Simulation summary

Crystal & System & Method & Remark & Fermi contact coupling of 29Si at the atom carrying the most spin, charge state +1 [MHz] \\
\hline
O vacancy with added 2 H near the interface of SiO2 on Si(001) (model 2) & 0.8 Å into the Si from interface 1 & HSE06 & one site in one model; this method missed its lab check & -112.5 \\